| crystal | space group | method | result |
|---|---|---|---|
| GaZnAgTe3 | P-4, No. 81 | r2SCAN+rVV10 | volumetric mass density 5.88 g cm⁻³; ΔE vs. competing phases 16 meV atom⁻¹; cohesive energy (E_coh) 2.93 eV/atom |
| SnGaInO5 | P2/m, No. 10 | HSE06, with r2SCAN's spin-orbit correction | calculated photodiode Eg 3.26 eV |